Computed values

BaSb2Te4 (Pnma); r2SCAN+rVV10; formation energy: -0.67 eV per atom
Mn2Ti2F15 (C2); r2SCAN+U+rVV10; formation energy: -3.09 eV per atom
Ta5Si3B (P63/mcm); r2SCAN; formation energy: -0.68 eV per atom
Ga₂Fe₃Cu₃Se₈ (No. 81); r2SCAN; formation energy: -0.44 eV per atom
In₄BiTe₃ (No. 166); r2SCAN+rVV10; formation energy: -0.30 eV per atom
RuZr₃Ba₂₄O₃₁S (No. 99); r2SCAN; formation energy: -2.83 eV per atom
Ir₃Pt₃TlRb₂B₇N₇Te₁₂ (No. 143); r2SCAN+rVV10; formation energy: -0.80 eV per atom
NbBi₃O₅Cl₄ (No. 11); r2SCAN+rVV10; formation energy: -1.77 eV per atom
silicon disulfide (SiS₂) (No. 33); r2SCAN+rVV10; formation energy: -0.72 eV per atom; vs observed: SiS2 (Ibam): formation enthalpy = -250.6 kJ/mol (298 K)
Hf3Zr3O10Se2 (Pc); r2SCAN+rVV10; formation energy: -3.43 eV per atom
CeUSb2 (P-3m1); r2SCAN; formation energy: -0.94 eV per atom
Al₂Ga₂ZnMgTe₂Se₆ (No. 5); r2SCAN+rVV10; formation energy: -0.85 eV per atom
In₄Cd₄Pd₄IrLi₃ (No. 123); r2SCAN+rVV10; formation energy: -0.45 eV per atom
Al₄AsP₃ (No. 31); r2SCAN; formation energy: -0.71 eV per atom
CuP2O6 (C2/c); r2SCAN+U+rVV10; formation energy: -2.02 eV per atom
CuPt₂ (No. 164); r2SCAN+D4; formation energy: -0.12 eV per atom
Ac₂SbN (No. 11); r2SCAN; formation energy: -1.47 eV per atom
Lu₃Ba₄HO₇I₂ (No. 4); r2SCAN; formation energy: -2.96 eV per atom
KBa₅PoB₃O₉ (No. 45); HSE06; formation energy: -2.65 eV per atom
Mo₃Si₄ (No. 139); r2SCAN; formation energy: -0.41 eV per atom
Nb₂Sc₄BaTe₄ (No. 123); r2SCAN+rVV10; formation energy: -0.94 eV per atom
TaIn₆Ni₁₂Te₁₂ (No. 4); r2SCAN+rVV10; formation energy: -0.19 eV per atom
BiAl₂As (No. 122); r2SCAN+rVV10; formation energy: -0.26 eV per atom
SiAs₂O₅ (No. 57); HSEsol; formation energy: -1.88 eV per atom
Be₂Zn₂₃S₂₄ (No. 8); r2SCAN; formation energy: -0.94 eV per atom
Be₇Co₄Ti₃Si (No. 71); r2SCAN; formation energy: -0.37 eV per atom
Zn₄CuLa (No. 187); r2SCAN; formation energy: -0.33 eV per atom
Mg₆SiO₈ (No. 225); r2SCAN; formation energy: -2.98 eV per atom
Y₄KGe₅ (No. 63); r2SCAN; formation energy: -0.79 eV per atom
AlYSrBaO₅ (No. 46); PBE0; formation energy: -3.17 eV per atom
Ag₂TlSe₂ (No. 139); r2SCAN; formation energy: -0.19 eV per atom
Ba₂Ge₅N₈ (No. 31); r2SCAN+rVV10; formation energy: -0.57 eV per atom